Simulation summary

formula, space group, case, theory, remark, result, experiment
ordered Mg₀.₂Cd₀.₈Te(100) slab, #44, 7.0 Å thick film, MACE-MPA-0 (machine-learned potential), -, E_surf 0.2 J m-2, -
InSb, -, "(100) thin film, approx. thickness 8 Å, As instead of the outermost Sb", PBEsol, -, mean distance to the closest neighbouring atom 2.927 angstrom; vertical height h between the lowest and highest atoms 5.360 angstrom; minimum distance d_min from a substitution site to any atom in the rest of the slab 2.838 angstrom, -
IrPt3Al6, P3m1, "neutral Pt vacancy (site 1 of 3), 30-atom cell", PBE, -, electronic DOS in a window of about ±0.4 eV centered on the Fermi energy 0.266 states/eV per atom, -
GaBNSb, #156, -, MS2, doubtful: it includes the strain energy of another functional's geometry, ΔE_f 0.1 eV/atom, -
RhPt(110) slab, #123, 3.8 Å thick film, PBE, doubtful: it includes the strain energy of another functional's geometry, E_surf 2.1 J m-2, -
InAl₂P₃(100) slab, #119, 7.9 Å thick film, rVV10, -, theoretical energy band gap 1.3 eV, -
CuZnAl4, I422, -, AM05, -, volume 15 Å³ per atom, -
InSbSeTe2, R3m, -, PET-OMAD-S+D3(BJ) (machine-learned potential), -, lowest Γ-point phonon frequency excluding acoustic modes (imaginary reported as negative) 51.11 1/cm, -
ordered Al₀.₅In₀.₅N, #156, -, RPBE, doubtful: the cell and its end members may not have kept one structure, formation energy referenced to the P63mc phases of AlN and InN 127.0 meV atom⁻¹, -
NaZnP, #129, "neutral vacant P site, 24-site supercell", PBEsol, doubtful, net μ_spin per cell 0.100 μ_B; max. atomic spin moment m_s 0.006 μ_B, -
Au₃CuSn₄(100) slab, #12, 5.4 Å thick film, revPBE+D3(BJ), -, workfunction 4.4 eV, -
Pt2Si3, P63/mmc, "neutral Pt vacancy, 40-atom cell, Pt-rich", PBE, doubtful, defect formation energy 2.5 eV, -
Ta(001) slab, #229, 6.6 Å thick film, PBEsol, doubtful: it includes the strain energy of another functional's geometry, E_surf 3.0 J m-2, "Ta (bcc, Im-3m): mean surface energy = 2.9 J/m² (value for 0 K)"
As₂Se₃, #14, "nanosheet, 2L", HSEsol, -, theoretical minimum direct band gap 1.999 eV, "bulk As2Se3 (phase not stated): smallest direct gap = 2.2 eV (single crystal, optical absorption and photoconduction)"
ordered Ge₀.₅SiSn₀.₅C, #156, "Sb-on-Ge substitution, 1 out of 9", optB88-vdW, -, electronic DOS in a window of about ±0.4 eV centered on the Fermi energy 0.139 states/eV per atom, -
ordered Hg₀.₅Zn₀.₅S, #156, "neutral vacant Zn site (site 2 of 3), 36-site supercell", vdW-DF-C09, "doubtful: the moment doesn't fit the electron count, so bands are partly filled on this k-mesh", net μ_spin per cell 1.556 μ_B; max. atomic spin moment m_s 0.281 μ_B, -